Simulation summary

stannite-type CuZn2GaS4 was studied in HSE06, where its least vertical distance from the electrons' band to the next, near its edge, in HSE06, up to 5 eV equals 0.91 eV.
SrPo in Fm-3m (temperature: 300, carriers: holes, doping: 19) was studied in AMSET in r2SCAN with spin-orbit coupling, where its mobility of holes at 300 K by AMSET equals 40 cm²/(V s), its Seebeck coefficient with 10¹⁹ holes per cm³ at 300 K by AMSET equals 239 μV/K and its peak power factor with holes at 300 K by AMSET equals 16.6 μW/(cm K²).
Ag2ZnSnTe3Se in Cm (wavelength: 633, thickness: 10) was studied in PBEsol, where its share of sunlight that a flat surface absorbs equals 68 %, its transmittance of daylight through a film 10 nm thick equals 51 %, its width of the hyperbolic range of photon energy equals 0.00 eV, its contrast of the reflectance between polarisations at 633 nm equals 5 points, its mean absorption of a small sphere in water from 400 to 700 nm equals 8.0 μm² per μm³ and its mean absorption of a small sphere in water from 700 to 1350 nm equals 4.5 μm² per μm³.
Ti8ON7 in Fm-3m was studied in r2SCAN, where its shear modulus equals 186 GPa and its Young's modulus equals 458 GPa.
Within r2SCAN, CsGeB3O7 in Pna2_1 is found to have a density of 3.51 g/cm³, an energy above competing phases of -4 meV/atom and a cohesive energy of 5.99 eV/atom.
Ca5Hg3 in I4/mcm was studied in r2SCAN, where its net moment equals 0.00 μB per atom.
ZrTi2Ge in Cmcm was studied in PBEsol, where its net moment equals 0.00 μB per atom.
CaGe4O9 in C2 was studied in HSE06, where its calculated least direct gap equals 5.17 eV.
Ca2Bi2Se5 in P-3m1 was studied in r2SCAN+rVV10, where its lattice thermal conductivity along a at 300 K by the Boltzmann equation in r2SCAN equals 3.18 W/(m K), its lattice thermal conductivity along b at 300 K by the Boltzmann equation in r2SCAN equals 3.18 W/(m K), its lattice thermal conductivity along c at 300 K by the Boltzmann equation in r2SCAN equals 0.82 W/(m K), its free path beyond which half of the heat is carried at 300 K by the Boltzmann equation in r2SCAN equals 22.7 nm, its mean lattice thermal conductivity with one isotope of each element at 300 K by the Boltzmann equation in r2SCAN equals 2.42 W/(m K) and its share of the heat-carrying phonons' scattering that is by four-phonon collisions at 300 K by the Boltzmann equation in r2SCAN equals 6.5 %.
Fe3CrV4O16 in P2/m was studied in r2SCAN+U, where its shear modulus equals 58 GPa and its Young's modulus equals 147 GPa.
Within r2SCAN, LiNdTi2O6 in Pmc2_1 is found to have a density of 5.06 g/cm³ and an energy above competing phases of 13 meV/atom.
Within r2SCAN, Bi6VO12 in R-3 is found to have a shear modulus of 26 GPa and a Young's modulus of 70 GPa.